formula  space group  method  remark  result
K2PuBr2Cl4  C2/m, monoclinic  r2SCAN+U  -  average Bader charge of K 0.89 e; average Bader charge of Pu 2.22 e; average Bader charge of Br -0.64 e; average Bader charge of Cl -0.68 e
Cs5H2F3  C2/m  r2SCAN+rVV10  -  CBM effective mass 0.85 m_0
K3TaO4  I-42m  r2SCAN  -  mean atomic volume 21.7 Å³ per atom
Ag5SiS4  Pmmn, orthorhombic  r2SCAN  -  imaginary part of the interband dielectric function at 0.5 eV 0.60; imaginary part of the interband dielectric function at 0.75 eV 0.03; imaginary part of the interband dielectric function at 1 eV 0.27; imaginary part of the interband dielectric function at 1.25 eV 0.75; imaginary part of the interband dielectric function at 1.5 eV 3.2; imaginary part of the interband dielectric function at 2 eV 3.7
ZrW14Mo  Cmmm, orthorhombic  r2SCAN  -  Zr 4d PDOS at EF (states/eV/Zr atom) 0.24; W 5d PDOS at EF (states/eV/W atom) 0.31; Mo 4d PDOS at EF (states/eV/Mo atom) 0.32
TbRhSi3  I4mm  r2SCAN  -  electronic density of states at the Fermi level N(EF) 0.29 per eV per atom
C9H3F5O2  P-1, triclinic  HSE06  -  theoretical band gap 3.60 eV
CaNiSbO(PO4)2  Pnma, orthorhombic  r2SCAN+U  -  largest sphere-integrated spin magnetisation 1.73 μ_B; splitting between spin-up and spin-down bands averaged over the top 1 eV of filled states 0.000 eV; mean spin-splitting energy over the first 1 eV of the unoccupied bands 0.00 eV; E(best non-AM order) − E(best AM order) 2.4 meV per magnetic atom
ordered W0.5Mo0.5Te2  Cmm2, orthorhombic  HSE06  -  theoretical minimum direct band gap 1.45 eV; theoretical band gap in the presence of spin-orbit coupling 1.07 eV; theoretical direct gap Eg,dir with spin-orbit coupling included 1.16 eV
ordered Ba0.5Ca0.5Au2  P6/mmm, hexagonal  r2SCAN  metallic, and in good metals electrons carry most of the heat  B/G 3.39; speed of longitudinal sound waves 2.85 km/s; S-wave velocity VS 1.31 km/s; average elastic wave velocity vm 1.48 km/s; Debye temperature θD 149 K; minimum lattice thermal conductivity κ_min 0.35 W m⁻¹ K⁻¹
RbIn(SO4)2  C2/m, monoclinic  r2SCAN shifted to the HSE06 gap  -  long-wavelength refractive index 1.57; optical dielectric constant 2.46; refractive index at 589 nm 1.58; Δn (long-wavelength limit) 0.025; Δn at 589 nm 0.027; Abbe number 72
Hf2TiAuN  P4/mmm, tetragonal  r2SCAN  -  2p orbital population per N atom (occupied states) 4.1; band center ε_2p − EF of occupied N states -5.63 eV
defect chalcopyrite HgGa2S4  I-4  r2SCAN  -  hole eff. mass (ab plane) 1.4 m_0; hole effective mass along [001] 1.1 m_0
Sc4NiPt2Zn  R-3m, rhombohedral  r2SCAN  -  absolute value of the nuclear quadrupole coupling constant of zinc 1.43 MHz; highest NQR transition frequency for Zn 0.428 MHz
C8H8BiCl3N4  P-1, triclinic  r2SCAN+rVV10 shifted to the HSE06 gap  -  long-wavelength refractive index 1.86; optical dielectric constant 3.46; refractive index at 589 nm 1.91; Δn (long-wavelength limit) 0.209; Δn at 589 nm 0.230; Abbe number 23
Au2PuCl6  C2/c, monoclinic  r2SCAN+rVV10  -  local magnetic moment on Pu 3.95 μ_B
Ta3VC2As2  P3m1, trigonal  r2SCAN  -  interband ε2 averaged over 800–2500 nm 33
Rb3IrO2  Pnnm, orthorhombic  r2SCAN+rVV10  -  mean atomic volume 24.7 Å³ per atom
FeTi3Sn2(PO4)6  P1  HSE06  -  max. abs. magnetic moment per Fe atom (within atomic spheres) 3.44 μ_B
SnON  C2/m, monoclinic  r2SCAN+rVV10 shifted to the HSE06 gap  -  long-wavelength refractive index 2.14; optical dielectric constant 4.57; refractive index at 589 nm 2.28; Δn (long-wavelength limit) 0.170; Δn at 589 nm 0.241; Abbe number 9.2
I-copper(I) tetrathiomolybdate  -  r2SCAN+rVV10  -  DOS effective mass md* of the conduction band 1.9 m_0; effective conduction band density of states (300 K) 6.3e+19 cm^-3; splitting between the lowest and second-lowest conduction bands 0.06 eV; valence-band hole effective mass 1.2 m_0; hole DOS mass mdh 1.8 m_0; valence band effective density of states Nv at 300 K 6.2e+19 cm^-3
Ti2V3Ru  P63/mmc, hexagonal  r2SCAN  -  absolute value of the nuclear quadrupole coupling constant of vanadium 1.40 MHz; highest NQR transition frequency for V 0.285 MHz; Vzz(Ru) 14.2 ×10²¹ V/m²; Ru-site field-gradient asymmetry parameter 0.00; absolute value of the nuclear quadrupole coupling constant of ruthenium 158 MHz; highest NQR transition frequency for Ru 47.4 MHz
LiCeZrS4  Imma, orthorhombic  r2SCAN  -  magnetisation μ0M 0.066 T; degree of spin polarisation at the Fermi energy 76 %
Y3RhGe2  Pnma, orthorhombic  HSE06  -  theoretical band gap 0.00 eV